Crystal  Space group  System  Theory  Remark  Result
the gas-phase dissociative ionization e⁻ + Mo(CO)3(NH3) → Mo(CO)3⁺ + NH3 + 2 e⁻  -  -  ωB97M-V//ωB97X-D3(BJ)  not checked against measurements; far from the other functionals  thermodynamic threshold (T = 0 K) 8.96 eV
a-SiO₂ terminated by OH at an areal density of 4.1 nm⁻²  -  band of the symmetric Si-Cl stretch of Cl bonded to Si (mixed with the motion of the slab's own bonds; skeletal bend at Si bonded to three Cl and O; one mode per cell) at the reacting site after the step O-H* + SiCl4 → O-SiCl3* + HCl, 1.5 nm² cell  rev-vdW-DF2  not checked against measurements; one small patch, and a learned potential made the glass; the product may have lower forms; less sure, as it couples to atoms that were held  per-cell infrared absorption intensity for light polarized normal to the surface 14 km/mol
reaction CH₃C* + O* → CH₂C* + OH* on the Ru(10-15) surface  -  -  RPBE//rev-vdW-DF2  -  activation energy E_a (reference: reactants adsorbed separately) 1.23 eV
anatase TiO₂ supercell of 8 formula units with 1 Al and 1 Ta substituting for Ti  -  lowest arrangement found, stress-free, space group P-42m  r²SCAN+rVV10  not checked against measurements  average distance from Ti to its bonded neighbors 1.945 Å; smallest nearest-neighbor distance around Ti 1.886 Å; effective coordination number of Ti 5.9; maximum displacement of titanium atoms from their ideal sites 0.05 Å; average distance from Al to its bonded neighbors 1.906 Å; smallest nearest-neighbor distance around Al 1.889 Å
one Au atom on a substrate-free 1T-ZrS₂ single layer with an isolated S vacancy in the upper atomic plane of S  -  where it lands from below  r²SCAN+rVV10  -  atoms-in-molecules (AIM) charge on Au -0.47 e; shortest Au–S interatomic distance 2.45 Å; shortest Au–Zr interatomic distance 2.69 Å
amorphous InGaZnO4  -  Ga atom (bonded to 4 O; 3.71 Å from the defect) at interstitial H (charge +1; as a hydroxyl; nearest metals In at 2.5 Å, In at 2.7 Å, In at 2.7 Å, Ga at 2.7 Å and Ga at 2.8 Å)  DFT (r2SCAN)  not checked against measurements; a learned potential made the glass; without the cell's charged background, about 0.2 eV higher per unit of positive charge; with the core hole its sign may differ  initial-state chemical shift of the Ga 1s binding energy from its mean in the defect-free film -0.05 eV; initial-state Ga 1s core-level shift (CLS) from the same atom's binding energy in the pristine structure 0.05 eV
θ-Al2O3  C2/m  interstitial H, charge 0, spin 1/2, about Cs symmetry, nucleus: Al with 6 O at 1.85 to 2.01 Å, 4.01 Å from the atom with the most spin, mean of 2 alike  DD-PBE0 on HSE06 geometries  this charge is never the stable one; the isotropic part lacks core polarization  isotropic hyperfine parameter a for ²⁷Al 15.5 MHz; axial hyperfine coupling constant b of ²⁷Al with A∥ = a + 2b 1.27 MHz
Fe in place of Ti paired with a vacancy of O at the head-to-tail 90° domain wall on (101) in tetragonal PbTiO3  -  charge +1, defect at (0.5, 0.5, 0.5) and (0, 0.5, 0.5) of the non-polar parent's cell, one defect per 89 Å² of wall  PBEsol on r²SCAN+rVV10 geometries  not checked against measurements; the periodic cell distorts the wall's potential step; uncorrected for its images' field, which can attract the wall  defect–wall interaction energy, with attraction counted as positive 0.101 eV; absolute difference in defect energy between the two domains 0.118 eV
N dangling bond (backed by two Si) with O in place of the N near the interface of Si3N4 on Si(001)  -  0.6 Å into the amorphous Si3N4 from interface 2  hybrid DFT (HSE06)  one site in one model; not checked against measurements  passivation reaction energy (negative if exothermic) exchanging atoms with O2 molecules and N2 molecules (Fermi level at mid-gap of Si) -3.90 eV
GaN(0001) with H background coverage around the reaction site  -  reaction Cl* + H* → HCl(g) (recombinative desorption) at two neighbouring top atoms (Ga-Cl and Ga-H), H on three top atoms in four, 1.05 nm² cell  ωB97M-V//r²SCAN+rVV10  not checked against measurements  ΔE_rxn (separated products) 3.85 eV
interstitial Co atom in OSG (SiCOH) with two methyl groups per three Si atoms  -  charge +1, Fermi level at mid-gap, mean over cells' lowest sites  DD-PBE0 on r²SCAN geometries  not checked against measurements; the glass is a bond-switching model  E_sol (ref. free Co atom) -1.52 eV
P21/c monoclinic phase of ZrO₂ with La dopants on 3.12% of cation sites and Nb co-dopants on 3.12%  -  stress-free, one quasi-random Zr30LaNbO64 cell  r²SCAN+rVV10  not checked against measurements  mean optical dielectric constant 4.95